rev-vdW-DF2 gives cleavage of chlorine from surface-bound Ti(CH3)Cl3, with Ti(CH3)Cl2 and Cl both staying adsorbed, on Al3Ti(110) terminated by aluminum a TS Ti···Cl distance (bond cleavage) of 4.32 Å, an abs(ν_imag) at the TS, rigid slab of 26 cm^-1, a transition-state net Bader charge of the adsorbate of -1.80 e and a zero-point energy contribution to the forward activation barrier of -0.03 eV.